HSE06+D3 run on CdI2-type HfSe2, +0.8% uniaxial strain along [1-100] finished: lattice constant a = 3.758 Å, lattice parameter c = 6.327 Å, volumetric mass density = 7.253 g/cm3, mean nearest-neighbour distance = 2.660 Å, shortest Se nearest-neighbour distance = 2.660 Å, maximum first-shell bond length around selenium = 2.667 Å [expt.: unstrained HfSe2 (P-3m1): density 7.46 g/cm³; unstrained HfSe2 (octahedral coordination, P-3m1): a = 3.748, c = 6.159 Å]
PET-OMat-S (machine-learned potential) run on MgBe2ZnSeS3 [Cm] finished: aggregate shear-wave velocity V_S = 3.382 km s⁻¹, θ_D^el = 423.4 K